According to PBEsol, ordered Al0.25In0.75As0.25Sb0.75 (space group R3m) has a formation energy from the elements of -0.1 eV/atom.
According to PBE, Pb2SnTiO6 (space group P4/mmm) has a formation energy from the elements of -1.8 eV/atom.
According to PBEsol, HfNb5N6 (space group P-6m2) has a lattice parameter a of 2.978 Å, a c of 16.50 Å, a density of 9.528 g/cm^3 and a mean NN distance of 2.194 Å.
At the rev-vdW-DF2 level, tetragonal PbTiO3 (space group P4mm) shows a lowest optical phonon frequency at Γ (imaginary shown as negative) of 89.26 cm-1.
At the PBEsol level, Ru2Ir5Co5 (space group P3m1) (-2.25% (0001) biaxial strain, out-of-plane dimension fixed) shows a total magnetic moment per atom of 0.5 μB per atom.
At the PET-OMat-S (machine-learned potential) level, Zr2Nb2CrC5 (space group R-3m) shows a C44 of 175.4 GPa, a Poisson's ratio (Voigt–Reuss–Hill average) of 0.227, a polycrystalline longitudinal sound velocity of 8.173 km/s, a polycrystalline shear wave velocity of 4.857 km/s and a Debye temperature ΘD from the average sound velocity of 709.6 K.
According to LDA, HfSe2 (space group P-3m1) (on the lattice of HfS2) has a mean density of states in a window of roughly ±0.2 eV centred on EF of 0.155 states/eV per atom and an avg. Fermi velocity vF of 4.295 10⁵ m/s.
At the rigid-ion Morse (force field) level, SnGe2SiO8 (space group Immm) (+1.5% uniaxial strain along [001]) shows an E_strained − E_unstrained of 2.456 meV/atom and a uniaxial normal stress (compression negative) of 5.251 GPa.
At the PBEsol level, PdNiB (space group Pmn21) shows a volume per atom of 11 A^3/atom.
At the PBEsol level, CoPd3B2 (space group Fmm2) (on the lattice of CoNi3B2) shows a mean density of states in a window of roughly ±0.2 eV centred on EF of 0.558 states/eV per atom and a largest on-site spin moment of 0.000 Bohr magnetons.
According to PBE+U, CuZnCr4O8 (space group F-43m) has a volume per atom of 11 A^3/atom.
At the vdW-DF-C09 level, nickel metaphosphate (space group P-1) shows a total magnetic moment per atom of 0.2 μB per atom.
According to revPBE, RuCoGaAl (space group P4mm) has a calculated band gap of 0.0 eV.
According to LDA, MnFePtNi (space group P4mm) has a mean density of states in a window of roughly ±0.2 eV centred on EF of 0.914 states/eV per atom, an avg. Fermi velocity vF of 3.075 10⁵ m/s, a spin polarisation near the Fermi level of -25.74 % and a largest on-site spin moment of 3.215 Bohr magnetons.
At the SCAN level, silver arsenide (space group Pmm2) (under biaxial strain of -2% in the (001) plane) shows a mean density of states in a window of roughly ±0.2 eV centred on EF of 0.288 states/eV per atom and an avg. Fermi velocity vF of 8.219 10⁵ m/s.
According to HSE06, Pb3ZnSe4 (space group P3m1) has a calculated band gap of 1.2 eV.